Simulation summary

According to LDA (VWN), AgCrTe$_2$ in R3m has a net spin moment of 0.76 Bohr magnetons per atom.